DFT results

Crystal, Symmetry, Case, Method, Remark, Smallest-magnitude principal component of A(²⁷Al) [MHz], Intermediate-magnitude principal component of A(²⁷Al) [MHz], ²⁷Al principal hyperfine constant Aii (largest in magnitude) [MHz]
wurtzite AlN, P63mc, "Hf on Al's site next to Y on Al's site, charge -1, spin 1, about Cs symmetry, nucleus: Al with 4 N at 1.86 to 1.93 Å, 3.05 Å from the atom with the most spin", hybrid DFT (HSE06), the isotropic part lacks core polarization, 16.3, 16.3, 18.3
sapphire (aluminium oxide), -, "Re replacing Al, charge +2, spin 1, about C1 symmetry, nucleus: Al with 6 O at 1.84 to 1.96 Å, 3.33 Å from the atom with the most spin, the lower in axial coupling's size of 2 such", hybrid DFT (HSE06), the isotropic part lacks core polarization, 5.87, 6.03, 8.98
monoclinic ZrO2, P21/c, "Al on Zr's site next to interstitial F, charge -1, spin 1/2, about C1 symmetry, nucleus: Al with 5 O at 1.83 to 2.14 Å, part of the defect, 3.62 Å from the atom with the most spin", hybrid DFT (HSE06), this charge is never the stable one; the isotropic part lacks core polarization, 0.41, -0.51, -0.55